Simulation summary

NiFeCu2Zr8 (P422), +5.4% [001]/[110] shear strain
functional: LDA
density of states within about 0.4 eV of the Fermi level: 1.263 states/eV per atom